LaY2LuO6 (P3m1)
functional: r²SCAN
static dielectric constant ε0: 21

Li6NI3 (P-3m1)
functional: PBEsol
static dielectric constant ε0: 18

Sr4PbS5 (I4/mmm)
functional: PBEsol
static dielectric constant ε0: 33

Na2SiSO6 (R3)
functional: r²SCAN+D3(BJ)
static dielectric constant ε0: 7